Calculated properties

Cs3NiF6 (cesium nickel fluoride) (space group P-1, #2) by DFT (r2SCAN) => maximum local spin moment 2.210 Bohr magnetons
YGaAl4N6 (yttrium gallium aluminum nitride) (space group Cm, #8) by PET-OMAD-S+D3(BJ) (machine-learned potential) => K0 177 GPa
Ta2NbN3 (tantalum niobium nitride) (space group P-6, #174) by DFT-PBEsol => lattice parameter along the a axis 5.187 Å, lattice parameter c 2.896 Å, ρ 12.22 g/cm3, ⟨dNN⟩ 2.074 Å, distance from tantalum to the closest atom in its first coordination shell 2.033 Å, maximum first-shell Ta–neighbour separation r_max 2.150 Å
ordered Sn0.5Ge0.5Te (space group R-3m, #166), ε_biax = +2.4% in the (0001) plane by MACE-MPA-0 (machine-learned potential) => volume 30.4 Å3/atom